First-principles data

Crystal, Space group, System, Method, Theoretical Eg^dir [eV], measured
Ba3WS6, Fm-3m, at 6 GPa, SCAN, 0.285, -
Li7NbO6, R3, +1% biaxial strain in the (10-10) plane, PBE, 3.986, -
rutile titanium dioxide, P4_2/mnm, -, LDA, 1.730, smallest direct gap 3.2 eV (rutile)
anatase-type SnO2, I41/amd, +1.2% biaxial strain in the (001) plane, r2SCAN, 2.684, SnO2 (P42/mnm): band gap 3.5 eV (n-type electrode)